According to r2SCAN with HSE06 band edges, the point defect Cl_O in α-TiY2O5 (Wyckoff 4c, x = 0.49, y = 0.25, z = 0.11) (remark: further charges may be stable) has an emission FWHM at 300 K for hole capture in charge state 0 of 0.67 eV. According to DD-RSH-CAM, interstitial Al in Dy2O3 in Ia-3 has an emission FWHM at 300 K for hole capture in charge state +2 of 0.66 eV. At the r2SCAN with HSE06 band edges level, the point defect C_O in KTP-type KGeO5P (4a site at (0.11, 0.81, 0.53)) shows an emission bandwidth at 300 K for electron capture by a center of charge +2 of 1.01 eV. At the r2SCAN with HSE06 band edges level, the point defect Ge_Se in BeAg2GeSe4 in I-4 shows an emission FWHM at 300 K for hole capture in charge state -1 of 0.21 eV. At the r2SCAN with HSE06 band edges level, the point defect Ga_As in 2H-GaAs shows an emission FWHM at 300 K for hole capture in charge state -2 of 0.21 eV. At the r2SCAN+rVV10 with HSE06 band edges level, the point defect V_Bi in BiSr4I5 in C2/m (remark: further charges may be stable) shows an emission bandwidth at 300 K for electron capture by a center of charge +2 of 0.36 eV. According to r2SCAN with HSE06 band edges, the point defect P_i in AlGaP2 in P-4m2 (remark: further charges may be stable) has an emission FWHM at 300 K for hole capture in charge state -1 of 0.26 eV. At the r2SCAN with HSE06 band edges level, the point defect V_B in Sr7HfB6O18 in R-3 (remark: further charges may be stable) shows an emission FWHM at 300 K for hole capture in charge state -3 of 0.63 eV. At the r2SCAN with HSE06 band edges level, the point defect Mg_In in In4Sc2O9 in P-3c1 (Wyckoff 4d, x = 1/3, y = 2/3, z = 0.31) shows an emission bandwidth at 300 K for electron capture by a center of charge 0 of 0.65 eV. At the r2SCAN with HSE06 band edges level, the point defect F_O in NbLiO2 in R3m (3a site at (0, 0, 0.42)) (remark: further charges may be stable) shows an emission FWHM at 300 K for hole capture in charge state 0 of 0.45 eV. At the HSE06 level, the point defect As_Al in CuAu-I AlGaAs2 shows an emission FWHM at 300 K for hole capture in charge state 0 of 0.21 eV. According to r2SCAN with HSE06 band edges, Al on Si's site in H-type La2Si2O7 in P-1 (site 2i at 0.16 0.19 0.41) has an emission bandwidth at 300 K for electron capture by a center of charge 0 of 0.71 eV. At the r2SCAN+rVV10 with HSE06 band edges level, the point defect Cl_S in β-GeS2 (reduced coordinates (0.22, 0.04, 0.38), position 4e) shows an emission FWHM at 300 K for hole capture in charge state 0 of 0.57 eV. At the r2SCAN with HSE06 band edges level, the point defect Tl_Pb in PbB4O7 in Pmn21 shows an emission bandwidth at 300 K for electron capture by a center of charge 0 of 0.70 eV. According to r2SCAN+rVV10 with HSE06 band edges, the point defect Si_Al in Al2TeSe2 in I41md (remark: further charges may be stable) has an emission FWHM at 300 K for hole capture in charge state -1 of 0.54 eV. According to r2SCAN with HSE06 band edges, the point defect V_O in Sr6YAlB6O18 in R-3 (site (0.01, 0.26, 0.2), multiplicity 18, Wyckoff letter f) has an emission FWHM at 300 K for hole capture in charge state 0 of 0.85 eV.